DFT results

Task: estimate the HSEsol result for Bi₂Mg₁₅Cd₈Se₂₃ (space group #1).
Answer: energy of formation -1.05 eV/atom

Q: What does r2SCAN meta-GGA give for Hf₂Nb₃Si₄ (space group #62)?
A: The energy of formation is -0.85 eV/atom.

Task: estimate the r2SCAN+rVV10 result for Cs₂PbC₁₄Bi₆ (space group #175).
Answer: energy of formation -0.05 eV/atom

Task: estimate the r2SCAN meta-GGA result for LiMgAlNb6O11 (space group P21/m).
Answer: energy of formation -2.64 eV/atom

Q: What does r2SCAN+rVV10 give for CdIn2O2Br4 (space group P21/c)?
A: The energy of formation is -1.35 eV/atom.

Q: What does r2SCAN+rVV10 give for Ge2NbOF7 (space group P21)?
A: The energy of formation is -2.70 eV/atom.

Q: What does r2SCAN meta-GGA give for Cu₄Au₂Te (space group #129)?
A: The energy of formation is -0.02 eV/atom.

Task: estimate the r2SCAN meta-GGA result for MnAs₂O₆ (space group #193).
Answer: energy of formation -1.50 eV/atom

Task: estimate the r2SCAN meta-GGA result for Co₃Ir (space group #38).
Answer: energy of formation 0.03 eV/atom

Q: What does HSE06 hybrid DFT give for Zn₄PSeSBr (space group #82)?
A: The energy of formation is -0.74 eV/atom.

Task: estimate the DFT-LDA result for Pt₄In₃Ge₄ (space group #166).
Answer: energy of formation -0.37 eV/atom

Task: estimate the r2SCAN meta-GGA result for Co₃Ni₂CuTe₂ (space group #156).
Answer: energy of formation -0.01 eV/atom